First-principles data

Task: estimate the PET-OMat-S (machine-learned potential) result for W2MoSi6 (C222) (-2.4% biaxial strain in the (010) plane).
Answer: ΔE vs. the undeformed cell 23.51 meV/atom and average in-plane stress (tensile positive) -11.93 GPa

Q: What does SevenNet-l3i5 (machine-learned potential) give for Pb2GeS3 (P-3m1) (+2.4% biaxial strain in the (0001) plane)?
A: The ΔE vs. the undeformed cell is 6.866 meV/atom and the average in-plane stress (tensile positive) is 1.849 GPa.